1. RuZn2Ga [P63/mmc]: r2SCAN+SOC mean atomic volume 15 Å³/atom
2. scheelite-type strontium molybdate, (001) plane strained biaxially by +1.5%: sX-LDA computed smallest direct gap 5.031 eV